Computed values

r²SCAN run on tetragonal La₂AgZn₃Sn₄ [P4̄m2, #115] finished: absorption cross section per particle volume (C_abs/V) for a small sphere immersed in water, 400 to 700 nm = 13 μm²/μm³, absorption cross section per particle volume (C_abs/V) for a small sphere immersed in water, 700 to 1350 nm = 4.2 μm²/μm³
r²SCAN+rVV10 run on Rb3NpCl7 [Cm] finished: CBM effective mass = 47.00 mₑ
r²SCAN with spin–orbit coupling run on monoclinic Hf₂(PO₄)₂(SO₄) [Cc, #9] finished: SOC-induced valence-band spin splitting = 1 meV, conduction-electron spin splitting = 75 meV
r²SCAN run on monoclinic CaHf(AsO₄)₂ [C2/m, #12] finished: ∂E_g/∂p = 12.0 meV/GPa, theoretical volumetric deformation potential of the energy gap = -0.63 eV, theoretical dE_g^dir/d ln V = -0.49 eV, bulk modulus −V(∂P/∂V) = 52.1 GPa
r²SCAN run on monoclinic Ag₂Au₂In [C2/m, #12] finished: nearest-neighbour spacing d(Ag–Ag) = 2.90 Å, first-neighbor distance r(Au–In) = 2.91 Å, first-neighbor distance r(Ag–Au) = 2.92 Å, nearest-neighbour spacing d(Au–Au) = 2.92 Å
r²SCAN+rVV10 run on monoclinic Ag₂CuUCl₈ [P2/m, #10] finished: formation energy = -1.30 eV per atom
r²SCAN run on monoclinic Ca₂Mg₃Rh₂ [C2/m, #12] (remark: metallic, and in good metals electrons carry most of the heat) finished: Pugh's ratio B/G = 2.04, longitudinal wave speed c_L = 4.82 km/s, shear sound velocity = 2.63 km/s, Debye velocity = 2.93 km/s, T_D = 312 K, minimum lattice thermal conductivity κ_min = 0.72 W/m-K
r²SCAN run on CaMnCoP2 [I-4m2] finished: imaginary part of the interband dielectric function at 0.5 eV = 34, imaginary part of the interband dielectric function at 0.75 eV = 25, imaginary part of the interband dielectric function at 1 eV = 20, imaginary part of the interband dielectric function at 1.25 eV = 17, imaginary part of the interband dielectric function at 1.5 eV = 17, imaginary part of the interband dielectric function at 2 eV = 15
r²SCAN run on tetragonal NiAu₂Zn₅ [I4/mmm, #139] finished: average volume per atom = 14.1 Å³/atom
r²SCAN run on tetragonal LaCoSiN [P4/nmm, #129] finished: number of 3p electrons per silicon atom in filled states = 2.4, E_F-referenced center of mass of the occupied Si 3p partial DOS = -3.75 eV, number of 2p electrons per nitrogen atom in filled states = 4.1, E_F-referenced center of mass of the occupied N 2p partial DOS = -3.51 eV
r²SCAN run on tetragonal Ti₄MoTe₄ [I4/m, #87] finished: magnitude of the Ti spin magnetic moment with spin-orbit coupling = 0.83 Bohr magnetons
r²SCAN run on Sc2PdSi2 [C2/m] finished: average volume per atom = 17.3 Å³/atom
r²SCAN run on monoclinic Ni₃Te₂ [P2₁/m, #11] finished: elastic modulus c11 = 126 GPa, elastic modulus c12 = 54.9 GPa, elastic modulus c13 = 54.2 GPa, elastic modulus c22 = 145 GPa, elastic modulus c23 = 43.9 GPa, elastic modulus c33 = 134 GPa
r²SCAN with spin–orbit coupling run on cubic Sr₂MnZrO₆ [Fm3̄m, #225] finished: magnetic anisotropy energy density = -0.015 MJ/m³, magnetic anisotropy energy (MAE) = -0.012 meV per magnetic atom
r²SCAN run on tetragonal Hf₄TiZn₅ [P4/mmm, #123] finished: Drude plasma frequency = 2.20 eV, RMS Fermi velocity = 3.66 ×10⁵ m/s, ρλ = 39.3 ×10⁻¹⁶ Ω m², minimum unscreened plasma frequency = 2.09 eV, maximum plasma energy ħω_p = 2.26 eV, ρλ product along the best axis = 38.6 ×10⁻¹⁶ Ω m²
r²SCAN run on CaLa3Ga4 [P4/mmm] finished: imaginary part of the interband dielectric function at 3 eV = 8.6, imaginary part of the interband dielectric function at 5 eV = 5.4